Simulation summary

We ran DFT (r2SCAN) on trigonal RbAlP2O6Cl2 in P-3m1 and found that its formation energy from the elements is -2.36 eV/atom.
When rhombohedral InTe2 in R-3m is calculated with r²SCAN+rVV10, the formation energy from the elements is -0.15 eV/atom.
We ran DFT (r2SCAN) on orthorhombic WOsSiB in Cmcm and found that its formation energy from the elements is -0.21 eV/atom.
When orthorhombic CaYGe3 in Cmcm is calculated with DFT (r2SCAN), the formation energy from the elements is -0.62 eV/atom.
When LiSrAlF6 in P-31c is calculated with DFT (r2SCAN), the formation energy from the elements is -3.87 eV/atom.
When monoclinic Pd4InGaAl2 in P2_1 is calculated with DFT (r2SCAN), the formation energy from the elements is -0.74 eV/atom.
When tetragonal CsRhSn4 in I4/mcm is calculated with DFT-PBE, the formation energy from the elements is -0.31 eV/atom.
When orthorhombic Na13C6H6Cl13 in Cccm is calculated with DFT (r2SCAN), the formation energy from the elements is -1.45 eV/atom.
When tetragonal KCu4S3 in P4/mmm is calculated with DFT-PBE, the formation energy from the elements is -0.41 eV/atom.
We ran DFT-PBE on tetragonal Zn3S2F2 in I-4m2 and found that its formation energy from the elements is -1.43 eV/atom.
We ran r²SCAN+rVV10 on monoclinic Ce8B4C5N3 in Cm and found that its formation energy from the elements is -0.85 eV/atom.
When rhombohedral Ca2IrTaO6 in R-3 is calculated with DFT (r2SCAN), the formation energy from the elements is -2.65 eV/atom.